Calculated properties

Calculations on Rb3Pu3SnSe8 (#166) with r²SCAN+rVV10 yield a N(E_F) with SOC of 0.66 per eV per atom.